crystal & symmetry & theory & result \\
\hline
Sc$_2$V$_4$O$_9$ (scandium vanadium oxide) & No. 13 & r2SCAN+U & highest phonon frequency 698 cm-1; mean phonon frequency 376 cm-1; Debye temperature of the mean phonon frequency 721 K; widest phonon gap 0 cm-1; zero point energy 69.9 meV/atom; isochoric specific heat at 298 K 0.645 J/(g K) \\
Rb-Hg compound Rb$_2$Hg$_7$ & No. 164 & r2SCAN & highest phonon energy 10 meV \\